First-principles data

Formula, Space group, Case, Theory, Result
Au2AgIn2Sn, P-4m2, "-2.25% (001) biaxial strain, out-of-plane dimension fixed", r2SCAN+SOC, "electronic density of states near the Fermi level (within about 0.2 eV) 0.341 states/eV per atom; average in-plane normal stress (+ tensile, − compressive) -4.165 GPa"
TiRuCN, P-3m1, -, AM05, electronic density of states near the Fermi level (within about 0.2 eV) 0.645 states/eV per atom